Measurements on Mo3Sn (Pm-3n) find a = 5.09 Å (A15).
Q: What does r2SCAN meta-GGA give for A15 Mo3Sn?
A: The lattice parameter a is 5.093 Å.

Task: estimate the PBEsol ΔSCF on r2SCAN+rVV10 geometries result for an O atom (in C10H14InO4; bonded to C and In; accepting an H bond from O; one of 4 alike) of the adsorbed product of the step O-H* + In(acac)3 → O-In(acac)2* + Hacac on amorphous InGaZnO4 with a surface OH density of 6.9 nm⁻² (coverage 0.86 per nm²) (remark: its lab check passed, but had no case like this; one small patch, and a learned potential made the glass; the surface is metastable, as it has a lower form; the product may have lower forms).
Answer: oxygen 1s ionisation energy referred to the adsorbate-free surface's vacuum level after calibration against a single measured line 536.45 eV and E_B(O 1s) − E_B(substrate O 1s) 1.81 eV

Task: estimate the PBE0-D3(BJ) result for the gas-phase reaction Zn(OiPr)2 + H2O → Zn(OH)(OiPr) + iPrOH.
Answer: transition-state imaginary wavenumber (magnitude) 899 1/cm, transition-state O-H bond length (bond being broken) 1.208 Å, transition-state Zn-O bond length (bond being broken) 1.955 Å, length of the incipient O-H bond at the first-order saddle point 1.216 Å and length of the incipient Zn-O bond at the first-order saddle point 1.981 Å

Task: estimate the transition-state theory on rev-vdW-DF2//r2SCAN+rVV10 (no better than guessing on published processes) result for the initial uptake of tetraisopropoxohafnium after the inhibitor aniline (100 Pa; a full layer wherever it stays) on clean W(110) vs. amorphous SiO2 with 4.1 OH/nm² (precursor at 10 Pa) (remark: this method missed its lab check on sticking probabilities; first steps on ideal surfaces, not a film's selectivity; one patch of a glass that a learned potential made; the slab has a lower form; this approach missed its lab check on selectivity; uptake on W(110) may be too high).
Answer: log10 of the W(110)/SiO2 uptake rate ratio at 150 °C 0.0, log10 of the W(110)/SiO2 uptake rate ratio at 250 °C -0.4 and log10 of the W(110)/SiO2 uptake rate ratio at 350 °C -1.7

Task: estimate the LAK + Landauer transport result for the Sn-doped Σ9 (114)[1-10] symmetric tilt grain boundary in bcc Mo (substituting for Mo, 4.75 solute atoms per nm²) (remark: the same calculation in r2SCAN missed its lab check on pure metals' clean boundaries; may not be converged).
Answer: increase in resistance-area product over the clean boundary 0.257 fΩ m², RA 1.22 fΩ m², mean reflection coefficient for electrons 59.0 % and ballistic Landauer conductance per unit area 0.4853 ×10¹⁵ S/m²

Q: What does ωB97M-V//PBE0-D3(BJ) give for the gas-phase reaction CoCp(CO)2 + HF → CoF(CO)2 + CpH (remark: not checked against measurements; unsure, as CCSD(T) disagrees; a ground state's spin is unsure)?
A: The reaction enthalpy change, ΔH_rxn (298 K) is 95.9 kJ mol⁻¹, the G(products) − G(reactants) at 298 K and 1 bar is 77 kJ mol⁻¹, the G(products) − G(reactants) at 500 K and 1 bar is 64 kJ mol⁻¹ and the G(products) − G(reactants) at 700 K and 1 bar is 52 kJ mol⁻¹.

Q: What does CCSD(T)//ωB97X-D3(BJ) give for gaseous Si(NC4H8) (name: (pyrrolidino)silicon) (remark: not checked against measurements)?
A: The first vertical ionization energy is 6.36 eV and the adiabatic IE is 6.26 eV.

Q: What does r2SCAN meta-GGA give for the point defect Au_i in monoclinic HfO2 (charge +1, atom: Hf with 7 O at 2.06 to 2.25 Å and 1 Au at 2.65 Å, 2.7 Å from the defect)?
A: The Hf Bader charge q (ground state) is 2.58 e and the defect-induced change in the Bader charge on hafnium is -0.07 e.

Q: What does scalar-relativistic r2SCAN give for the isolated neutral H–Ne diatomic system (lowest electronic state found, head-on collision, by centre-of-mass energy) (remark: not checked against measurements)?
A: The distance of closest approach at 1 eV is 1.392 Å, the distance of closest approach at 3 eV is 1.035 Å, the distance of closest approach at 10 eV is 0.668 Å, the distance of closest approach at 30 eV is 0.473 Å, the distance of closest approach at 100 eV is 0.311 Å and the distance of closest approach at 300 eV is 0.1885 Å.

Q: What does RPBE give for Ru lattice self-diffusion (remark: the same calculation in r2SCAN missed its lab check)?
A: The migration barrier of the Ru vacancy is 2.19 eV and the migration barrier of the Ru self-interstitial is 0.15 eV.

Q: What does DFT-LDA give for rutile-type TiO2 with 2 substitutional In on the Ti sublattice and 2 interstitial Li per 8-formula-unit cell (lowest arrangement found, stress-free, space group C2, the ideal rutile cell's axes a ≤ b, single domain at 0 K and fixed strain) (remark: the same calculation in r2SCAN+rVV10 missed its lab check; the cell is polar, so this may be a frozen ferroelectric's response; undoped rutile TiO2 comes out much too soft)?
A: The Tr(ε_static)/3 is 50.5, the static dielectric constant along a is 38.0, the total (electronic + ionic) dielectric constant along b is 41.2 and the c-axis static dielectric constant is 72.2.

Q: What does transition-state theory on r2SCAN+rVV10 give for trimethoxy(propyl)silane adsorbed on OH-terminated amorphous TiO2 (4.1 OH nm⁻²) (1.46 nm² cell, gas at 10 Pa) (remark: not checked against measurements; one patch of a glass that a learned potential made)?
A: The log10 θ_eq of the intact molecule at 250 °C, neglecting reactions is -3.8.

Q: What does PBEsol ΔSCF on r2SCAN+rVV10 geometries give for an N atom (in C12H31N4W; bonded to 2 C and W) of reacted W(NtBu)2(NMe2)2 (turned into C12H31N4W (with H from the slab, on O)) on hydroxylated α-quartz SiO2(0001) (9.7 geminal OH/nm²) (coverage 0.70 per nm²) (remark: not checked against measurements; other products may be lower)?
A: The core-level N 1s binding-energy shift (relative to N bonded to 2 C and W in gaseous W(NtBu)2(NMe2)2) is -0.42 eV.

Q: What does HSE06 on r2SCAN geometries give for the hexagonal stacking inclusion, four layers thick, on (111) in BeTe (space group F-43m) (both faces together) (remark: not checked against measurements)?
A: The fault energy per unit area is 58.4 mJ/m².

Task: estimate the r2SCAN meta-GGA result for wurtzite-type Al0.67Sc0.33N with gallium substituted on 16.7% of the cation sites ((0001) film at -1% biaxial strain, one quasi-random Al24Sc16Ga8N48 cell, single domain) (remark: not checked against measurements).
Answer: stiffness matrix element C11 314 GPa, stiffness matrix element C12 153 GPa, stiffness matrix element C13 131 GPa, stiffness matrix element C33 246 GPa and stiffness matrix element C44 89 GPa

Task: estimate the r2SCAN+rVV10 result for a surface Ge atom (bonded to Cl, 2 Ge and Si; 2.0 Å below the surface's top heavy atom) of Si0.5Ge0.5(100)-(2×1), with one Cl on each dimer atom (remark: one random arrangement of the alloy).
Answer: d(Ge–Cl) 2.16 Å, minimum bond distance r_min(Ge–Ge) 2.44 Å, maximum bond distance r_max(Ge–Ge) 2.45 Å and d(Ge–Si) 2.47 Å